First-principles data

- tetragonal Ti2Ag3 in P4/nmm, #129, (100) surface plane, slab thickness = 6.7 Å: DFT (r2SCAN) E_vac − EF 3.75 eV
- PdPt3S4 in P42/m, neutral Pt vacancy (site 1 of 2), 32-atom cell, from the pure elements: WC (remark: doubtful: it includes the strain energy of another functional's geometry) formation energy 2.10 eV
- TaNiSi in R-3m: MS-PBEl average DOS within approximately ±0.2 eV of the Fermi level 0.525 states/eV per atom
- orthorhombic Ni6Co5Al in Immm, #71: MACE-MPA-0 (machine-learned potential) VRH shear modulus G 99.34 GPa, E_VRH 255.4 GPa, largest normal-mode wavenumber at the simulation cell's Brillouin-zone center 310.8 cm^-1, Poisson's ratio (Hill) 0.286, aggregate compressional wave velocity VP 6.280 km/s, aggregate shear-wave velocity VS 3.440 km/s
- rhombohedral ordered In0.4Al0.6N in R3m, #160: DFT (r2SCAN) lattice parameter a 3.256 Å, unit-cell parameter c 40.51 Å
- rhombohedral RuCo2PtAl4 in R-3m, #166: optB88-vdW average DOS within approximately ±0.4 eV of the Fermi level 0.445 states/eV per atom
- tetragonal AgCuAl2Te4 in I-4, #82, phosphorus atom occupying a tellurium lattice site, site fraction 1/16: DFT (r2SCAN) lattice parameter a 6.130 Å, unit-cell parameter c 12.08 Å, mean dopant-site bond length (CN = 4) 2.339 Å, lattice volume change on a per-atom basis -2.245 %
- monoclinic Hf4Mn2FeCo5 in C2/m, #12: DFT (r2SCAN) computed band gap Eg 0.00 eV